Simulation summary

According to r2SCAN on r2SCAN+rVV10 geometries, 2H-WS2 (P63/mmc) with a substitutional As_S density of 7.7×10²⁰ cm⁻³ (2.08% of the S sublattice) (layered crystal in bulk form, neutral dopant superlattice, r2SCAN+rVV10 cell parameters of the undoped host, SOC excluded) (remark: the same calculation in HSE06 missed its lab check) has a computed E_g(doped) − E_g(undoped), taken between host-like band edges of -0.058 eV. At the DFT-r2SCAN level, GaN in the P63mc structure containing 6.1×10²⁰ oxygen impurities per cubic centimeter on 1.39% of the nitrogen lattice positions (periodic dopants in the neutral charge state, lattice vectors of the r2SCAN-relaxed undoped host, spin-orbit effects omitted) (remark: the same calculation in HSE06 missed its lab check) shows a computed E_g(doped) − E_g(undoped), taken between host-like band edges of -0.066 eV. According to DFT-r2SCAN, SiGe (F-43m) with In on 6.25% of the Si sites (1.5×10²¹ cm⁻³) (ordered alloy, periodic array of neutral dopants, at the undoped r2SCAN lattice, no spin-orbit coupling) (remark: the same calculation in HSE06 missed its lab check) has a computed E_g(doped) − E_g(undoped), taken between host-like band edges of -0.161 eV. At the TASK on r2SCAN+rVV10 geometries level, 2H-WSe2 (P63/mmc) with a substitutional Nb_W density of 6.7×10²⁰ cm⁻³ (4.17% of the W sublattice) (layered crystal in bulk form, neutral dopant superlattice, r2SCAN+rVV10 cell parameters of the undoped host, SOC excluded) (remark: the same calculation in HSE06 missed its lab check) shows a computed E_g(doped) − E_g(undoped), taken between host-like band edges of -0.047 eV.